DFT results

Within transition-state theory on r²SCAN+rVV10, one Ar atom in MgSiO3 in the amorphous state (at one cell's bottleneck, in a ring of 5 Mg, 2 Si and 7 O atoms, centred 1.27 Å from the nearest atom of the undisturbed glass, closest contact Ar to O 2.48 Å) (remark: not checked against measurements; a learned potential made the glass; bonds of the glass change; uncertain by an order of magnitude or more; a real film may be far more permeable) is found to have a log10 P at 25 °C for that cell (dilute-gas permeability P in mol/(m·s·Pa)) of -60.9, a log10 P at 200 °C for that cell (dilute-gas permeability P in mol/(m·s·Pa)) of -43.7, a log10 P at 400 °C for that cell (dilute-gas permeability P in mol/(m·s·Pa)) of -34.9 and a log10 P at 900 °C for that cell (dilute-gas permeability P in mol/(m·s·Pa)) of -26.1.
One H2 molecule in As2Se3 in the amorphous state was studied in transition-state theory on r²SCAN+rVV10 (remark: not checked against measurements; a learned potential made the glass; uncertain by an order of magnitude or more; a real film may be far more permeable; in some cells a lower path may be missing, or the top is approximate, as no saddle converged), where its lg P at 25 °C (permeability P in mol/(m·s·Pa), dilute permeant, median over 5 cells) equals -22.8, its lg P at 200 °C (permeability P in mol/(m·s·Pa), dilute permeant, median over 5 cells) equals -19.0 and its lg P at 400 °C (permeability P in mol/(m·s·Pa), dilute permeant, median over 5 cells) equals -17.1.
Within transition-state theory on r²SCAN on r²SCAN+rVV10 geometries, one N2 molecule in borosilicate glass (Si30B8O72 model, Si:B = 15:4) (remark: not checked against measurements; the glass is a bond-switching model; uncertain by an order of magnitude or more; a real film may be far more permeable) is found to have a lg P at 200 °C (permeability P in mol/(m·s·Pa), dilute permeant, median over 5 cells) of -25.4, a lg P at 400 °C (permeability P in mol/(m·s·Pa), dilute permeant, median over 5 cells) of -22.1 and a lg P at 900 °C (permeability P in mol/(m·s·Pa), dilute permeant, median over 5 cells) of -18.6.
One N2 molecule in HfAl2O5 in the amorphous state was studied in transition-state theory on rev-vdW-DF2 on r²SCAN+rVV10 geometries (remark: not checked against measurements; a learned potential made the glass; for the intact gas, which may also react with the glass; uncertain by an order of magnitude or more; a real film may be far more permeable; in some cells the gas is partly an ion, which semilocal DFT favours, or one of the path's saddles is unconfirmed, so the barrier may be too low, or a lower path may be missing, or the gas reacts beyond the saddle), where its lg P at 25 °C (permeability P in mol/(m·s·Pa), dilute permeant, median over 5 cells) equals -96.4, its lg P at 200 °C (permeability P in mol/(m·s·Pa), dilute permeant, median over 5 cells) equals -66.7 and its lg P at 400 °C (permeability P in mol/(m·s·Pa), dilute permeant, median over 5 cells) equals -51.7.